formula & space group & case & functional & remark & result \\
\hline
CoSi2 & Fm-3m, no. 225 & self-supporting film (orientation (110), thickness 1.13 nm), thickness: 6 atomic layers, top-side adsorbate: ordered F at 5 atoms/nm², temperature: 300 K, transport direction: [1-10] & PBEsol on rescaled r2SCAN geometries & not checked against measurements & ballistic conductance per width (Fermi level shifted by -0.2 eV) 8.76 G₀/nm; ballistic conductance per width (Fermi level shifted by -0.1 eV) 8.24 G₀/nm; ballistic conductance per width (Fermi level shifted by +0.1 eV) 8.70 G₀/nm; ballistic conductance per width (Fermi level shifted by +0.2 eV) 8.37 G₀/nm \\
Co & P6_3/mmc, no. 194 & self-supporting film (orientation (0001), thickness 1.19 nm), 6 monolayers, 300 K, transport along [11-20] & DFT (PBEsol) & not checked against measurements; a lower magnetic state may have been missed & ballistic conductance per width 18.5 G₀/nm; ballistic conductance per cross-sectional area 1.20 ×10¹⁵ S/m²; ratio to the bulk's ballistic conductance per area 1.08; ratio to the bulk's conductivity (at the same constant relaxation time) 1.17; share of the ballistic conductance in the majority spin channel 43 % \\